DFT results

formula & case & theory & remark & mean Ti polar displacement along the a axis [Å] & mean Ti polar displacement ⟨ub⟩ [Å] & avg. Ti polar shift ∥ c [Å] \\
\hline
(Mg, Nb) co-doped CaTiO₃ perovskite (1 Mg and 2 Nb on Ti sites per 8 f.u.) & minimum-energy configuration among those sampled, fully optimized, P1 symmetry, a ≤ b ≤ c in pseudocubic notation & PBEsol & not checked against measurements; includes local shifts around the defects & 0.028 & 0.009 & 0.046 \\